First-principles data

Crystal, Space group, Theory, Heat of formation [eV per atom]
Ga4NP3, R3m, HSE06 hybrid DFT, -0.3